Simulation summary

Crystal & Space group & System & Method & Remark & Result \\
\hline
rs-Zn$_{0.67}$Mg$_{0.33}$O with 12.5% Sc and 6.25% charge-compensating vacancies on the cation sites & - & relaxed lattice parameters and positions (zero stress), one Zn$_{23}$Mg$_{16}$Sc$_6$O$_{48}$ SQS, no configurational averaging & r2SCAN+rVV10 & - & mean net Bader charge of Zn 1.32 e; mean net Bader charge of Mg 1.75 e; mean net Bader charge of Sc 2.06 e; mean net Bader charge of O -1.47 e \\
NbB2 & P6/mmm & Au migration by the interstitial mechanism & optB86b-vdW on r2SCAN geometries & not checked against measurements & relative energy of the true interstitial configuration, referenced to the most stable configuration with the atom on a host site 4.42 eV \\
RhSi & Pnma & Au$_\text{Rh}$ & RPBE on r2SCAN geometries & not checked against measurements & heat of solution of gold (references: bulk Au and bulk Rh) 1.69 eV \\
atomic O on the Si-terminated C49-TiSi2(021) surface & - & axes a < c < b, the most weakly bound atom of an adsorbed layer of 4.9 O atoms/nm² (4 per cell), with the others left on the surface, most stable site & rev-vdW-DF2 & the real surface would probably be partly covered by its own adatoms & O height above the topmost atoms of the clean surface 0.58 Å; nearest O–Si separation 1.76 Å; nearest O–Ti separation 2.25 Å; d(O–O) to the nearest other atom of the adlayer 2.73 Å; net Bader charge of O -1.56 e \\
titanium substituted for silicon at the (103)[010] symmetrical tilt grain boundary in C11b-structured MoSi$_2$ & - & Γ = 1/0.99 atoms/nm² & RPBE & not checked against measurements & ΔE$_{seg}$ for the lowest-energy segregation site, bulk MoSi$_2$ substitutional reference (negative = attractive) -1.36 eV \\
4H-SiC & - & Ti$_\text{Si}$-C$_\text{Si}$ pair, 4H polytype, charge -1, C1 symmetry, local vibrational mode: the 2nd highest of 5, mostly of atoms other than the defect's C, in a phonon gap & r²SCAN & - & fraction of the mode's kinetic energy on one C atom 1.66 Å from the defect C atom 0.44; fraction of the mode's kinetic energy on one C atom 1.70 Å from the defect C atom 0.09; fraction of the mode's kinetic energy on one C atom 1.69 Å from the defect C atom 0.06; kinetic energy distribution (KED) fraction for the C atom in the defect 0.05 \\
ZrB$_2$ & P6/mmm & Sb$_\text{Zr}$ & optB86b-vdW on r2SCAN geometries & not checked against measurements; may not be converged with the cell's size & heat of solution of antimony (references: bulk Sb and bulk Zr) 7.40 eV \\
wurtzite ZnO & P63mc & Cu on Zn's site next to a vacancy of O, charge 0, spin 1/2, about Cs symmetry, nucleus: Zn with 4 O at 1.96 to 2.00 Å, 3.19 Å from the atom with the most spin & DD-PBE0 on HSE06 geometries & this charge is never the stable one; the isotropic part lacks core polarization & isotropic part of the zinc-67 hyperfine coupling -1.45 MHz; axial hyperfine parameter b(⁶⁷Zn) (where A∥ = a + 2b) -0.41 MHz \\